First-principles data

DFT-PBE gives CdZnW2O8 (P2) (+1.5% shear deformation between [001] and [010]) an effective mass of electrons of 1.66 m_e. SevenNet-l3i5 (machine-learned potential) gives TeMoO6 (P2_1/m) a lowest zone-centre optic mode frequency (negative when imaginary) of -132.5 1/cm. WC predicts that barium manganate(V) (R-3m) (remark: doubtful) has a directionally averaged hole effective mass (harmonic mean) of 2.379 m_e. DFT-PBE predicts that Zr2TiSnS8 (C2/m) (+2.4% biaxial strain in the (100) plane) has a lattice parameter along the a axis of 12.33 Å, a unit cell dimension b of 7.582 Å, a lattice parameter c of 7.461 Å, a calculated density of 3.500 g/cc, a mean nearest-neighbour (NN) spacing of 2.516 Å and a minimum first-shell distance around Ti of 2.467 Å.